crystal & space group & case & method & remark & result \\
\hline
CuF₃ & - & V_{F}⁰ in a sheet, supercell of 32 atoms & r²SCAN & doubtful: two programs disagree under PBEsol & net spin moment of the cell 15 μB; largest spin moment on one atom 1.205 μB \\
Mg₃BN₃ & P4/mmm & Co_{B}, 1 of 8 replaced & r²SCAN & doubtful: the moment doesn't fit the electron count, so bands are partly filled on this k-mesh & net spin moment of the cell 1.26 μB; largest spin moment on one atom 1.995 μB \\
Ag3PSe4 & Pmn21 & Cr substituting for Ag (site 2 of 2), 1 in 12 & PBEsol+SOC & - & net spin moment of the cell 4.923 μB; largest spin moment on one atom 3.801 μB; largest orbital moment on one atom, in size 0.010 μB \\
CdAt₃ & C2 & V_{At}⁰ (site 1 of 4), supercell of 32 atoms & HLE17 & - & net spin moment of the cell 1.011 μB; largest spin moment on one atom 0.115 μB \\
Li₂FeAlO₄ & Pmn2₁ & V_{O}⁰ (site 1 of 3), supercell of 32 atoms & r²SCAN & - & net spin moment of the cell 18 μB; largest spin moment on one atom 3.977 μB \\
SrBi₂SnO₆ & R3 & V_{Bi}⁰ (site 1 of 2), supercell of 30 atoms & GGA-PBEsol & doubtful: two programs disagree under PBEsol & net spin moment of the cell 1.001 μB \\
In₇GaSe₈ & P3m1 & In_{Se}⁰ (site 7 of 8), supercell of 48 atoms & DFT-LDA & doubtful & net spin moment of the cell 0.283 μB; largest spin moment on one atom 0.044 μB \\
SiGe & P6₃mc & V_{Ge}⁰ (site 1 of 3), supercell of 36 atoms & TM & doubtful: the moment doesn't fit the electron count, so bands are partly filled on this k-mesh & net spin moment of the cell 1.071 μB; largest spin moment on one atom 0.185 μB \\
ilmenite MgTiO₃ & - & Au_{Mg}, 1 of 8 replaced & GGA-PBEsol & doubtful: the cell isn't fully relaxed & net spin moment of the cell 1 μB; largest spin moment on one atom 0.443 μB \\
NiNbGe₂ & P4/nmm & Nbᵢ⁰, supercell of 32 atoms & GGA-PBEsol & doubtful & net spin moment of the cell 0.000 μB \\
SrWO₄ & C2/c & Cd_{W}, 1 of 4 replaced & HLE16 & - & net spin moment of the cell 4 μB; largest spin moment on one atom 0.842 μB \\
β-Li₃TaO₄ & - & Sn_{Ta}, 1 of 4 replaced & vdW-DF & - & net spin moment of the cell 1 μB; largest spin moment on one atom 0.335 μB \\
MgZnO₂ & C222 & V_{Zn}⁰ (site 1 of 2), supercell of 24 atoms & PBEsol+D3 & - & net spin moment of the cell 2 μB; largest spin moment on one atom 0.280 μB \\
Ga₂Al₅P₄As₃ & P1 & V_{Al}⁰ (site 5 of 5), supercell of 28 atoms & r²SCAN & doubtful: the moment doesn't fit the electron count, so bands are partly filled on this k-mesh & net spin moment of the cell 1.684 μB; largest spin moment on one atom 0.290 μB \\
YSc4In2N7 & C2/m & Pb substituting for Sc (site 2 of 2), 1 in 8 & HLE17 & - & net spin moment of the cell 1.001 μB; largest spin moment on one atom 0.205 μB \\
monoclinic Ga2S3 & Cc & Mn substituting for Ga (site 1 of 2), 1 in 24 & r²SCAN+rVV10 & - & net spin moment of the cell 4.001 μB; largest spin moment on one atom 3.978 μB \\
AgC₄N₃ & Ima2 & Hg_{Ag}, 1 of 4 replaced & LDA+U & doubtful & net spin moment of the cell 0.332 μB; largest spin moment on one atom 0.124 μB \\
Sr₂CoZnO₂Se₂ & Cm & F_{O} (next to 1 Zn), 1 of 8 replaced & GGA-PBEsol & doubtful & net spin moment of the cell 0.020 μB; largest spin moment on one atom 1.840 μB \\
SiO₂ & R-3 & Ga_{Si}, 1 of 12 replaced & mBEEF & - & net spin moment of the cell 1 μB; largest spin moment on one atom 0.445 μB \\
Gd7O12 & R-3 & S substituting for O (3-fold site), 1 in 24 & r²SCAN & - & net spin moment of the cell 98 μB; largest spin moment on one atom 6.920 μB \\
MnC2N2S2 & P-1 & neutral N-on-C antisite, 28-atom cell & rev-vdW-DF2 & - & net spin moment of the cell 1 μB; largest spin moment on one atom 4.210 μB \\
CaWO₄ & I4₁/a & Sb_{W}, doped with 25% antimony & DFT-LDA & - & net spin moment of the cell 1.001 μB; largest spin moment on one atom 0.168 μB \\
Ti2HgBr4 & C2/m & neutral Br vacancy (site 2 of 2), 28-atom cell & GGA-PBEsol & - & net spin moment of the cell 1 μB; largest spin moment on one atom 0.213 μB \\
Sn2TiO4 & P42/mbc & Hf substituting for Sn, 1 in 8 & HLE17 & - & net spin moment of the cell 2 μB; largest spin moment on one atom 0.520 μB \\
BaLa₂FeS₅ & I4/mcm & Sb_{Fe}, 1 of 4 replaced & GGA-PBEsol & doubtful: it relaxed to a cell whose proportions differ from the given one's by over 8% & net spin moment of the cell 11 μB; largest spin moment on one atom 2.998 μB \\
Zr₂Sn₂S₃Se₅ & P3m1 & Sn_{Se}⁰ (site 5 of 5), supercell of 36 atoms & DFT-LDA & doubtful & net spin moment of the cell 0.000 μB \\
Sc₂Te₃ & P-1 & V_{Te}⁰ (site 1 of 6), supercell of 40 atoms & DFT-LDA & doubtful & net spin moment of the cell 0.000 μB \\
BaIn₂Te₄ & P4/nbm & V_{In}⁰ (site 1 of 2), supercell of 28 atoms & r²SCAN+D4 & - & net spin moment of the cell 1 μB; largest spin moment on one atom 0.204 μB \\
PbTi₃O₇ & P2₁/m & Au_{Pb}, 1 of 4 replaced & r²SCAN & - & net spin moment of the cell 1 μB; largest spin moment on one atom 0.514 μB \\
BaSr₂Ti₃O₉ & P-3m1 & V_{Ti}⁰ (site 1 of 2), supercell of 30 atoms & GGA-PBEsol & - & net spin moment of the cell 3.999 μB; largest spin moment on one atom 0.476 μB \\
Ca₂SnO₄ & Pbam & Rh_{Ca}, 1 of 8 replaced & PBEsol+U+SOC & - & net spin moment of the cell 2.953 μB; largest spin moment on one atom 2.138 μB; largest orbital moment on one atom, in size 0.253 μB \\
GaAl₆P₄As₃ & Imm2 & Ge_{P} (site 2 of 2), 1 of 8 replaced & GGA-PBEsol & doubtful & net spin moment of the cell 0.191 μB; largest spin moment on one atom 0.032 μB \\